formula & system & functional & remark & result \\
\hline
loss of one O atom from adsorbed CCHCHC(C)O to the Ir(211) surface, leaving CCHCHCC* and O* & - & r2SCAN+rVV10//rev-vdW-DF2 & the same calculation in rev-vdW-DF2 missed its lab check; the barrier may be far too high, as the path may not begin at the reactant's lowest pose & forward barrier E$_a$,fwd, referenced to the adsorbed reactant 1.69 eV \\
dissociation of adsorbed N$_2$O into adsorbed NO and N on Ru(0001) at an EtCp precoverage of 1.9 nm⁻² & slab area 1.59 × 10⁻¹⁴ cm² per cell & RPBE//rev-vdW-DF2 & - & forward barrier E$_a$,fwd, referenced to the adsorbed reactant 0.13 eV; E$_{TS}$ − E(separately adsorbed products) 2.74 eV; TS energy vs. gas-phase reactant 0.04 eV \\